Task: estimate the r²SCAN result for CaReO4 in I41/amd.
Answer: formation energy -2.27 eV atom⁻¹